Calculated properties

At the PET-OMat-S (machine-learned potential) level, LaMn12 [I4/mmm] shows a G_H of 54.90 GPa, a Young's modulus (Voigt–Reuss–Hill average) of 140.6 GPa, an elastic tensor component C11 of 188.4 GPa, an elastic tensor component C12 of 53.59 GPa, an elastic tensor component C13 of 70.45 GPa and an elastic tensor component C33 of 196.1 GPa.
According to evGW0@r2SCAN, Al₂PAs [Pmn2₁] (under uniaxial strain of +1.2% in the [010] direction) has a calculated band gap of 2.42 eV.